First-principles data

| formula | symmetry | theory | result |
|---|---|---|---|
| Y4RhSnGe4 | C2/m, no. 12 | r²SCAN | nearest neighbours (Rh–Ge) 2.46 Å; nearest neighbours (Ge–Ge) 2.63 Å; nearest neighbours (Sn–Ge) 2.87 Å; nearest neighbours (Y–Ge) 2.92 Å |
| FeRh2 | P-3m1 | r²SCAN | nearest neighbours (Fe–Rh) 2.57 Å |
| Ho2Au2Sn | P42/mnm | r²SCAN | nearest neighbours (Au–Au) 2.83 Å; nearest neighbours (Ho–Au) 2.90 Å; nearest neighbours (Au–Sn) 3.08 Å |
| Zr5AlPb2 | I4/mcm, no. 140 | r²SCAN | nearest neighbours (Al–Al) 2.79 Å; nearest neighbours (Zr–Zr) 2.79 Å; nearest neighbours (Zr–Al) 2.91 Å; nearest neighbours (Zr–Pb) 2.98 Å |
| TiNbGaAl | Pmmm, no. 47 | r²SCAN | nearest neighbours (Ga–Al) 2.80 Å; nearest neighbours (Ti–Nb) 2.80 Å |
| (PCl4)(ICl2) | P-42_1m, no. 113 | r2SCAN+rVV10 | nearest neighbours (P–Cl) 1.96 Å; nearest neighbours (I–Cl) 2.57 Å |
| RhBiSb | P2_1/c, no. 14 | r²SCAN | nearest neighbours (Rh–Sb) 2.67 Å; nearest neighbours (Rh–Bi) 2.70 Å |
| Y4Fe2InGe4 | C2/m, no. 12 | r²SCAN | nearest neighbours (Fe–Ge) 2.51 Å; nearest neighbours (Ge–Ge) 2.57 Å; nearest neighbours (Y–Ge) 2.91 Å; nearest neighbours (In–Ge) 3.01 Å |
| Zr2Ir2Al | Immm, no. 71 | r²SCAN | nearest neighbours (Ir–Al) 2.52 Å; nearest neighbours (Zr–Ir) 2.77 Å |
| La3MgCo | Pm-3m, no. 221 | r²SCAN | nearest neighbours (La–Co) 2.70 Å; nearest neighbours (La–Mg) 3.81 Å |
| Mg5PtAu2 | Pbam, no. 55 | r²SCAN | nearest neighbours (Mg–Pt) 2.66 Å; nearest neighbours (Mg–Au) 2.75 Å |
| Ag3MoI2Cl6 | C2/m, no. 12 | r2SCAN+U+rVV10 | nearest neighbours (Mo–Cl) 2.38 Å; nearest neighbours (Ag–I) 2.76 Å |
| Sc3ZnO | P63/m | r²SCAN | nearest neighbours (Sc–O) 2.21 Å; nearest neighbours (Sc–Zn) 2.84 Å |
| CsRbCdBr4 | P2_1/m, no. 11 | r2SCAN+rVV10 | nearest neighbours (Cd–Br) 2.56 Å; nearest neighbours (Rb–Br) 3.46 Å; nearest neighbours (Cs–Br) 3.55 Å |
| Cu2SnCl6 | R3, no. 146 | r2SCAN+rVV10 | nearest neighbours (Cu–Cl) 2.22 Å; nearest neighbours (Sn–Cl) 2.48 Å |
| LaTaAsO | P4/nmm, no. 129 | r²SCAN | nearest neighbours (La–O) 2.37 Å; nearest neighbours (Ta–As) 2.68 Å |
| Ag5CuF6 | P-1, no. 2 | r²SCAN | nearest neighbours (Cu–F) 1.91 Å; nearest neighbours (Ag–F) 2.30 Å |
| tetragonal pentavanadium trisilicide | - | r²SCAN | nearest neighbours (Si–Si) 2.35 Å; nearest neighbours (V–V) 2.35 Å; nearest neighbours (V–Si) 2.47 Å |
| CsCmTe4 | P4/nbm, no. 125 | r2SCAN+rVV10 | nearest neighbours (Te–Te) 2.80 Å; nearest neighbours (Cm–Te) 3.24 Å; nearest neighbours (Cs–Te) 3.91 Å |
| Ag4Zn2Ga5 | C2/m | r²SCAN | nearest neighbours (Ga–Ga) 2.71 Å; nearest neighbours (Ag–Zn) 2.73 Å; nearest neighbours (Zn–Ga) 2.73 Å; nearest neighbours (Ag–Ga) 2.76 Å |
| CuInSb2Se5 | Cmc21 | r2SCAN+rVV10 | nearest neighbours (Cu–Se) 2.39 Å; nearest neighbours (In–Se) 2.64 Å; nearest neighbours (Sb–Se) 2.67 Å |
| ordered Hf2Sn0.5Si0.5 | P4/mcc, no. 124 | r²SCAN | nearest neighbours (Si–Si) 2.71 Å; nearest neighbours (Sn–Sn) 2.71 Å; nearest neighbours (Hf–Si) 2.78 Å |
| Sc2SbTe | R-3m, no. 166 | r2SCAN+rVV10 | nearest neighbours (Sc–Sb) 2.88 Å; nearest neighbours (Sc–Te) 2.98 Å |
| NdAu2Al2 | P4/nmm, no. 129 | r²SCAN | nearest neighbours (Au–Al) 2.50 Å; nearest neighbours (Nd–Al) 3.35 Å |
| Sm3Ru | Pnma, no. 62 | r²SCAN | nearest neighbours (Sm–Ru) 2.76 Å |
| CaTiN2 | P4/nmm, no. 129 | r²SCAN | nearest neighbours (Ti–N) 1.84 Å; nearest neighbours (Ca–N) 2.36 Å |
| ZrRh2Pt8 | C2/m, no. 12 | r²SCAN | nearest neighbours (Rh–Pt) 2.73 Å; nearest neighbours (Pt–Pt) 2.74 Å; nearest neighbours (Zr–Pt) 2.78 Å |
| Mg2Hf2Zr | I4/mmm, no. 139 | r²SCAN | nearest neighbours (Mg–Mg) 3.12 Å; nearest neighbours (Hf–Zr) 3.15 Å |
| Tl2Ni(SO4)2·6H2O | P21/c | r2SCAN+U | nearest neighbours (H–O) 0.98 Å; nearest neighbours (S–O) 1.48 Å; nearest neighbours (Ni–O) 2.03 Å; nearest neighbours (Tl–O) 2.79 Å |
| Sc6Ru5Sb | Immm | r²SCAN | nearest neighbours (Sc–Ru) 2.72 Å; nearest neighbours (Sc–Sb) 2.92 Å |
| RbMnRuAs2 | I-4m2, no. 119 | r²SCAN | nearest neighbours (Mn–As) 2.45 Å; nearest neighbours (Ru–As) 2.45 Å; nearest neighbours (Rb–As) 3.55 Å |
| Zr3MnB7 | Cmcm, no. 63 | r²SCAN | nearest neighbours (B–B) 1.76 Å; nearest neighbours (Mn–B) 2.22 Å; nearest neighbours (Zr–B) 2.49 Å |